[LAK on r2SCAN geometries] underdense amorphous InGaZnO₄ of density 5.24 g/cm³, O atom (bonded to 2 In and 1 Zn at 2.03 to 2.17 Å), defect-free, melt-quenched sample 2 (remark: such values missed their lab check; a learned potential made the glass): quadrupole coupling C_Q of ¹⁷O = 3.83 MHz
[HSE06 on r2SCAN geometries] In-Zn-O in the amorphous phase (In:Zn at. ratio 1:1), O atom (bonded to 2 In and 2 Zn; 3.40 Å from the defect) at interstitial H (charge +1; as a hydroxyl; nearest metals Zn at 2.4 Å, Zn at 2.6 Å, In at 2.6 Å, In at 2.8 Å and In at 3.0 Å) (remark: such values missed their lab check; a learned potential made the glass): quadrupole coupling C_Q of ¹⁷O = 2.61 MHz